N-doped Σ5 (001) twist grain boundary of fcc Rh, with 1.38 solute atoms per square nanometre / DFT (r2SCAN) (remark: this method missed its lab check) / minimum segregation energy over all sites, relative to the most stable bulk Rh site (negative if bound): -0.83 eV